Simulation summary

At the r²SCAN level, the Si-doped Σ17(410)[001] symmetric tilt grain boundary in fcc Cu (most stable solute configuration, Γ = 1/0.79 atoms/nm²) shows a minimum Si-Cu distance from the solute of 2.27 angstrom, a Bader partial charge of the Si impurity atom of 0.18 e and a volume of the Voronoi polyhedron around the Si solute of 11.5 Å^3.
According to r²SCAN, Si substituting for Al at the metastable Σ5 (310)[001] symmetric tilt grain boundary in θ-CuAl2 (most stable solute configuration, Γ = 1/0.91 atoms/nm²) has a minimum Si-Cu distance from the solute of 2.45 angstrom, a minimum Si-Al distance from the solute of 2.48 angstrom, a Bader partial charge of the Si impurity atom of -1.49 e and a volume of the Voronoi polyhedron around the Si solute of 16.2 Å^3.